Simulation summary

CH2C(O)CHCC on Al/Ru-terminated RuAl(110); rev-vdW-DF2; minimum bond length from adsorbed-species carbon to surface ruthenium 1.94 angstrom; minimum bond length from adsorbed-species carbon to surface aluminum 2.19 angstrom; minimum bond length from adsorbed-species oxygen to surface aluminum 1.89 angstrom; minimum bond length from adsorbed-species oxygen to surface ruthenium 2.29 angstrom; longest C-C bond length in the adsorbate 1.44 angstrom; d_max(C-H) within the adsorbate 1.10 angstrom